Q: What does r²SCAN give for Be2Cd2SeTe3 (space group Fmm2)?
A: The calculated band gap is 1.83 eV.